{"formula": "wet-etch step in which aqueous OH⁻ and N(CH3)4⁺ together break the Si-Ge bond of the SiGe model SiH3-GeH3", "case": "3 further explicit waters, etchant at 1 mol/L, its parts already together, associative path", "xc": "ωB97M-V/SMD//B3LYP-D4", "remark": "this method missed its lab check; ωB97M-V's barriers for Ge and SiGe are far above those from measured etch rates", "ΔE‡_elec(gas) contribution to ΔG‡ (25 °C) [kJ mol⁻¹]": -51.1, "continuum solvation contribution to the Gibbs energy of activation at 25 °C [kJ mol⁻¹]": 35.2, "ZPE correction to the activation free energy at 25 °C [kJ mol⁻¹]": 10.1, "ΔH_therm contribution to ΔG‡(25 °C) [kJ mol⁻¹]": -2.0, "−TΔS contribution to ΔG‡ at 25 °C [kJ mol⁻¹]": 53.7}
{"formula": "an As vacancy with added 2 H near the interface of Al2O3 on cation-terminated In0.5Ga0.5As(001)", "case": "2.0 Å into the In0.5Ga0.5As from interface 1, the upper cation-terminated (001) face of In0.5Ga0.5As against Al2O3", "xc": "HSE", "remark": "one site in one model; the passivant doesn't stay bonded at the defect; its depth differs with its charge", "net spin polarization N↑ − N↓ in charge state +4 [μ_B]": 1, "largest Hirshfeld atomic magnetic moment, on In, in charge state +4 [μ_B]": 0.32}
{"formula": "the gas-phase protolysis MoO2F2 + CH3CH(CH3)OH → MoO2(CH3CH(CH3)O)F + HF", "xc": "CCSD(T)//ωB97X-D3(BJ)", "remark": "the same calculation in ωB97M-V missed its lab check on transition metals' reaction enthalpies", "Δ_rH(298 K) [kJ mol⁻¹]": -11.1}
{"formula": "zinc-blende InP", "case": "V_P–C_P complex, charge +2, Cs symmetry, local vibrational mode: the 2nd highest of 3", "xc": "RPBE at r2SCAN's lattice", "vibrational wavenumber in the harmonic approximation using a cell with 64 sites and a single k point [cm^-1]": 545}
{"formula": "homogeneous gas-phase protolytic reaction between BH(CH3)2 and H2 producing BH2CH3 and CH4", "xc": "transition-state theory with Eckart tunneling on CCSD(T)//ωB97X-D3(BJ)", "remark": "the same calculation in ωB97M-V missed its lab check on rates", "log10 k_HPL at 100 °C (k in cm³/molecule/s)": -27.2, "log10 k_HPL at 200 °C (k in cm³/molecule/s)": -24.1, "log10 k_HPL at 300 °C (k in cm³/molecule/s)": -22.1, "log10 k_HPL at 400 °C (k in cm³/molecule/s)": -20.7}
{"formula": "Al2O3 film on the Si(001) substrate", "case": "Al atom (bonded to 4 O at 1.71 to 1.86 Å; 4.5 Å from the defect's centre; 3.2 Å into the amorphous Al2O3 from the interface) at a Si dangling bond (backed by two Si and one O) (charge 0; spin moment 1 μB; 0.6 Å into the Si from the interface) in a stack", "xc": "HSE", "remark": "one small model of the interface", "IAO-derived net atomic charge q(Al) in the ground state [e]": 1.36}
{"formula": "water-mediated scission of the Si–O bond in the silicon model cluster SiH2(SiH3)–OH in the aqueous phase", "case": "3 further explicit waters, in pure water, associative path", "xc": "r2SCAN-D4/SMD//B3LYP-D4", "remark": "this method missed its lab check; in ωB97M-V/SMD it lies below a neighboring minimum, so is no barrier from that side", "G(TS1) − ΣG(isolated reactants) at 25 °C (Si–O bond formation and 2 H transfers) [kJ mol⁻¹]": 75.1, "G(TS2) − ΣG(isolated reactants) for Si–O bond breaking with 2 H transfers at 25 °C [kJ mol⁻¹]": 75.8}
{"formula": "monoclinic HfO2", "case": "Zr_Hf–Ti_Hf complex, charge -2, spin 1, about C1 symmetry, nucleus: Zr with 7 O at 1.96 to 2.31 Å, part of the defect, 3.91 Å from the atom with the most spin", "xc": "PBEsol on HSE06 geometries", "remark": "not checked against measurements", "⁹¹Zr quadrupole coupling constant C_Q [MHz]": -33.6}
{"formula": "the aqueous cleavage of the Si-N bond of SiF3-N(SiH3)2 (a cluster model of silicon nitride) by H3PO4", "case": "1 further explicit water, etchant at 1 mol/L, associative path", "xc": "PBE0-D3(BJ)/SMD//B3LYP-D4", "remark": "this method missed its lab check", "relative Gibbs energy of the post-reaction complex (25 °C, separated reactants as zero) [kJ mol⁻¹]": -18.6}
{"formula": "Ru substituting for Ti at the coincidence interface of C54 TiSi2(001) with bcc Ta(110)", "case": "one solute atom per 1.18 nm², matched at 6:15 surface cells, rotated by 10.7°, Ta strained by 1.6% and 0.2%, with a the shortest axis and c the longest", "xc": "RPBE", "remark": "the same calculation in r2SCAN missed its lab check; an idealized interface, with no sites tried inside the Ta; the conductor would break within itself first", "solute-induced change in the work of separation per solute atom in the Rice-Wang model, solute on the TiSi2 side after fracture (negative = embrittling) [eV]": -0.07}
{"formula": "α-cristobalite SiO2(101) with OSiMe3 and OH coverages of 2.4 and 2.4 nm⁻²", "case": "C atom (in a molecule with no bond to the surface; bonded to 3 H and C) of intact adsorbed Si(nPr)(OMe)3, coverage 0.61 per nm²", "xc": "PBEsol ΔSCF on r2SCAN+rVV10 geometries", "remark": "not checked against measurements; one of several forms of this termination", "core-level C 1s binding-energy shift (relative to C bonded to 3 H and C in gaseous Si(nPr)(OMe)3) [eV]": -0.37}
{"formula": "c-BN", "case": "Ni_B, charge -1, spin 1, about Cs symmetry, nucleus: B with 4 N at 1.50 to 1.59 Å, 2.54 Å from the atom with the most spin, mean of 2 alike", "xc": "DD-PBE0 on HSE06 geometries", "isotropic hyperfine parameter a for ¹¹B [MHz]": 3.06, "axial part b of the boron-11 hyperfine tensor (where A∥ = a + 2b) [MHz]": 1.25, "¹¹B quadrupolar coupling constant C_Q [MHz]": -0.60, "Voronoi spin population of the atom [electrons]": 0.007}
{"formula": "substitutional C at the Si site near the interface between SiO2 and the polar faces of 4H-SiC", "case": "5.2 Å into the amorphous SiO2 from interface 2, the C face, (000-1), of 4H-SiC against SiO2, at a site bonded to 4 O", "xc": "r²SCAN", "remark": "one site in one model; not converged with the cell's size; the same calculation in HSE06 missed its lab check", "effective U for charge state -1 [eV]": -2.61}
{"formula": "the reaction AlH3(N(CH3)3)* → AlH2(N(CH3)3)* + H* on Al/Sc-terminated Al3Sc(111) precovered with 5.2 I per nm²", "case": "1.16 nm² cell", "xc": "harmonic transition-state theory on RPBE//rev-vdW-DF2", "remark": "the layer rearranges into a higher form than its reference, and a lower one may exist; may be too fast, as any rise to the separated fragments isn't counted; the reactant is unbound in this method, so this means little", "200 °C forward rate constant, log10(k/s⁻¹)": 11.2, "300 °C forward rate constant, log10(k/s⁻¹)": 11.4, "400 °C forward rate constant, log10(k/s⁻¹)": 11.5}
{"formula": "anatase TiO2", "case": "Cr_i migration, path: the lowest for long-range travel, charge +3", "xc": "r²SCAN", "remark": "a rival form or path lies close; the supercell may bias an open shell's anisotropy; not checked against measurements", "minimum eigenvalue of ΔP_ij = P_ij(saddle) − ⟨P_ij(ground state)⟩, averaged over orientations, P being the elastic dipole tensor (positive for expansion) [eV]": -9.4, "ΔP_2 (ΔP_1 ≤ ΔP_2 ≤ ΔP_3), principal values of the saddle-point elastic dipole minus the orientation-averaged ground-state dipole, positive = expansive [eV]": -1.4, "largest principal value of the saddle-point elastic dipole tensor relative to the orientationally averaged ground-state dipole tensor (positive for lattice expansion) [eV]": 4.8}
{"formula": "reaction SiH3N(CH3)2* → N(CH3)2* + SiH3* on Si-terminated tetragonal MoSi2(112) precovered with 19.4 Mo per nm²", "case": "1.24 nm² cell", "xc": "rev-vdW-DF2", "remark": "this method missed its lab check on clean surfaces' barriers; the surface itself rearranges; the layer rearranges into a lower form than its reference; an adsorbed state may be short-lived; it may split as it lands; the barrier may be too high, as the path starts above the reactants' lowest state; the layer rearranges into a higher form than its reference, and a lower one may exist", "transition-state energy relative to the adsorbed reactant [eV]": 1.30}
{"formula": "reaction H2* + F* → HF* + H* on Ru/Si-terminated CsCl-type RuSi(110) precovered with 15.4 F per nm²", "case": "0.97 nm² cell", "xc": "RPBE//rev-vdW-DF2", "remark": "not checked against measurements; the surface itself rearranges; the layer rearranges into a lower form than its reference; an adsorbed state may be short-lived; the layer has a lower arrangement that the search missed; the search may have missed a lower arrangement of the layer; may include a further rebuilding of the surface; the layer is metastable", "Δ_rE for separately adsorbed species [eV]": -1.34}
{"formula": "4H-SiC", "case": "F_C–Al_Si complex, 4H polytype, charge +1, spin 1/2, on the hexagonal site of Si and the quasi-cubic site of C, about Cs symmetry, nucleus: Al with 3 C at 1.93 to 1.95 Å and 1 F at 1.95 Å, part of the defect, 3.43 Å from the atom with the most spin", "xc": "DD-PBE0 on HSE06 geometries", "remark": "this charge is never the stable one; the isotropic part lacks core polarization", "²⁷Al Fermi contact coupling A_iso [MHz]": 7.29, "²⁷Al dipolar hyperfine coupling b (A_∥ = a_iso + 2b) [MHz]": 3.23}
{"formula": "MeOH adsorbed on fluorinated MgO(111), with 13.1 bridging F per nm²", "case": "coverage 1.09 per nm², intact", "xc": "r2SCAN+rVV10", "minimum non-bonding separation of adsorbate O from surface Mg [Å]": 3.11, "maximum adsorption-induced C–O bond length change [Å]": 0.002, "maximum adsorption-induced O–H bond length change [Å]": 0.001, "maximum adsorption-induced C–H bond length change [Å]": 0.001}
{"formula": "BCl3 adsorbed on bare Ni(100)", "case": "coverage 1.04 per nm², intact", "xc": "r2SCAN+rVV10", "remark": "this method missed its lab check; at best metastable, as a reacted form is lower in r2SCAN+rVV10", "energy of adsorption, negative when adsorption is favorable [eV]": -1.97}
{"formula": "polar orthorhombic (Pca21) ZrO2 with Ce on 12.5% of the cation sites, with the dopants filling adjacent cation planes in turn, normal to the polar phase's a axis", "case": "stress-free, Zr28Ce4O64 cell, single domain, axis 1 the long one and 3 along the polarization as counted from fluorite", "xc": "LDA", "remark": "not checked against measurements", "piezoelectric coefficient d33 [pm/V]": -5.9, "piezoelectric coefficient d31 [pm/V]": 0.4, "piezoelectric coefficient d32 [pm/V]": -3.6, "piezoelectric coefficient d15 [pm/V]": -1.4, "piezoelectric coefficient d24 [pm/V]": 9.6, "d33,f of a substrate-clamped film along the c axis [pm/V]": -7.03}
{"formula": "bare Ti(0001)", "case": "O atom (in OH; bonded to H, and to 3 Ti of the surface) of reacted acetic acid (split into C2H3O (on Ti) and OH (on Ti)), coverage 0.84 per nm²", "xc": "PBEsol ΔSCF on r2SCAN+rVV10 geometries", "remark": "not checked against measurements; other products may be lower", "O 1s BE shift (adsorbate-free surface WF added, ref. O bound to H and C in AcOH gas) [eV]": -2.81}
{"formula": "beta-Si3N4", "sg": "P63/m", "case": "Al on Si's site next to C on Si's site, net spin 1 μB at charge 0 and 0 μB at charge -1, in a metastable form at charge -1", "xc": "HSE06 + one-dimensional multiphonon theory", "remark": "other routes probably dominate; such values missed their lab check badly, and real capture can be far faster", "σ_p(T = 300 K) for direct multiphonon capture of a hole at a defect of charge -1 [cm²]": 5.5e-15, "σ_p(T = 150 K) for direct multiphonon capture of a hole at a defect of charge -1 [cm²]": 8.9e-15, "σ_p(T = 450 K) for direct multiphonon capture of a hole at a defect of charge -1 [cm²]": 5.2e-15, "hole capture coefficient C_p at 300 K by direct multiphonon capture, initial charge state -1 [cm³/s]": 6.4e-08, "apparent activation energy E_σ for hole capture at charge -1, from the cross-section near 300 K [eV]": -0.01}
{"formula": "amorphous HfO2 sandwiched between W(110) electrodes with 6.2 additional O atoms/nm²", "case": "O atom (bonded to 2 W at 2.14 to 2.15 Å and 2 Hf at 2.26 to 2.40 Å; 3.1 Å from the defect's centre; 1.5 Å into the amorphous HfO2 from the electrode's outer plane) at N on O's site (1.3 Å outside the electrode's outer plane) in a stack", "xc": "PBEsol ΔSCF on r2SCAN geometries", "remark": "atoms' shifts narrowly missed their lab check; one small model of the interface; the stack has a lower, rebuilt form; the oxide's binding energies are probably too high", "O 1s BE (vs. E_F, calibrated to one measured line) [eV]": 531.10}
{"formula": "the aqueous cleavage of the Si-H bond of Si(OSiH3)2(SiH3)-H (a cluster model of silicon's native oxide) by HF2⁻ with NH4⁺", "case": "3 further explicit waters, etchant at 1 mol/L, its parts already together, associative path", "xc": "r2SCAN-D4/SMD//B3LYP-D4", "remark": "this method missed its lab check", "ΔG‡ at 25 °C (maximum rise in G from the reactants or any prior minimum) [kJ mol⁻¹]": 47.2, "common logarithm of the transition-state theory (TST) rate per bond per second with 1 molar pre-associated etchant at 25 °C": 4.5}
{"formula": "intermediate structure in the gas-phase conversion of RuCl2(CO)2 and N2H4 into Ru(NH2)2Cl2(CO)2 by oxidative addition", "case": "singlet, with both the old and the new bonds", "xc": "PW6B95-D3(BJ)//ωB97X-D3(BJ)", "remark": "not checked against measurements", "298 K enthalpy referenced to the isolated reactants [kJ mol⁻¹]": -192.9}
{"formula": "CH3-terminated Si(111)", "case": "one impact of a neutral 50 eV Ar atom, incident along the normal, on a line that passes 1.03 Å from H 2.3 Å above the top and 1.30 Å from H 2.3 Å above the top, slab at 0 K", "xc": "r2SCAN molecular dynamics", "remark": "not checked against measurements; the slab is thin for this impact; one trajectory, not a mean", "kinetic energy of the Si ejected from the back [eV]": 3.08, "exit angle of the Si ejected from the back (from the normal) [degrees]": 19}
{"formula": "interstitial O near the interface of Al2O3 on GaN(0001)", "case": "2.9 Å into the amorphous Al2O3 from interface 2, the N face, (000-1), of GaN against Al2O3, bonded to 2 Al + 1 O at charge 0, bonded to 4 Al at charge -2", "xc": "HSE", "remark": "one site in one model", "net spin polarization N↑ − N↓ in charge state 0 [μ_B]": 0.00, "nearest-neighbour distance of the O atom (O–O), q = 0 [Å]": 1.421, "IAO charge of the O atom, charge state 0 [e]": -0.41}
{"formula": "a-In-Zn-O (cation ratio In:Zn = 5:1)", "case": "O atom (bonded to 3 In and 1 Zn at 2.01 to 2.22 Å), defect-free, quenched sample 7", "xc": "r²SCAN", "remark": "such values missed their lab check; a learned potential made the glass", "¹⁷O quadrupole coupling C_Q (eQV_zz/h) [MHz]": -1.96, "η_Q": 0.17}
{"formula": "amorphous In2O3", "case": "O atom (bonded to 3 In at 2.08 to 2.16 Å), defect-free, quenched sample 6", "xc": "r²SCAN", "remark": "such values missed their lab check; a learned potential made the glass", "¹⁷O quadrupole coupling C_Q (eQV_zz/h) [MHz]": 6.41, "η_Q": 0.12}
{"formula": "vapor-phase ligand metathesis of RuCl4 with AlH(CH3)2 giving RuHCl3 and Al(CH3)2Cl", "xc": "collision theory for hard spheres 5 Å across", "remark": "not checked against measurements; no saddle was found, and the real rate may be far lower", "log10 k_∞ at 100 °C (upper limit, k_∞ in cm³ molecule⁻¹ s⁻¹)": -9.5, "log10 k_∞ at 200 °C (upper limit, k_∞ in cm³ molecule⁻¹ s⁻¹)": -9.4, "log10 k_∞ at 300 °C (upper limit, k_∞ in cm³ molecule⁻¹ s⁻¹)": -9.4, "log10 k_∞ at 400 °C (upper limit, k_∞ in cm³ molecule⁻¹ s⁻¹)": -9.4}
{"formula": "Y-doped Σ9 (221)[1-10] symmetric tilt grain boundary of fcc Cu", "case": "one solute atom per 0.77 nm²", "xc": "RPBE", "remark": "the same calculation in r2SCAN missed its lab check", "segregation energy at the preferred site with respect to the substitutional position in bulk Cu (negative = exothermic) [eV]": -1.13}